Calculated properties

crystal  symmetry  case  functional  remark  result
ordered ferroelectric Hf₀.₅Zr₀.₅O₂  -  migration of the helium interstitial, charge state 0  RPA+ on HSE06's orbitals  this method missed its lab check  migration energy within the (0 1 0) plane 1.44 eV
monoclinic NbLuO₄  P2/c  interstitial oxygen  hybrid DFT (HSE06)  further charges may be stable  (0/2+) transition level above the valence band 0.78 eV; (0/2+) transition level below the conduction band 4.19 eV; (2-/0) transition level above the valence band 2.66 eV; (2-/0) transition level below the conduction band 2.31 eV
tetragonal Fe₄Ta₄Si₇  I4/mmm  (110) face, terminated by 2 Si (out of 3 Si) over 2 Si, Ta, 2 Fe, 2 Ta, Ta₂Si₄, 2 Ta, 2 Fe, Ta, 2 Si, 3 Si and 4 Fe  DFT (r2SCAN)  -  WF 5.2 eV
LaTa7O19  P-6c2  neutral Ta vacancy, site 12l at 0.03 0.34 0.16, Ta-rich  DFT (r2SCAN)  -  formation energy E_f 14.6 eV
La6Ti3S14  P3  -  DFT (r2SCAN)  -  ΔE_hull 16 meV per atom; cohesive energy per atom 5.61 eV atom⁻¹; mass density 4.31 g/cm3
stannite SnCdCu₂S₄  I4̄2m  (110) face, terminated by Cu₂S₂ over CdSnS₂, from the bulk band edges  hybrid DFT (HSE06)  -  valence band maximum below the vacuum level 6.2 eV
Hg2P3Cl  C2/c  self-trapped hole  DFT (r2SCAN)  no self-trapped carrier was found  trapping energy 0.00 eV
wurtzite GaN  P63mc  C on N's site next to Fe on Ga's site  hybrid DFT (HSE06)  -  complex binding energy for E_F at midgap (positive means attraction) 0.02 eV; complex binding energy for E_F at the CBM (positive means attraction) -0.47 eV; complex binding energy for neutral pair from neutral constituents (positive means attraction) 0.83 eV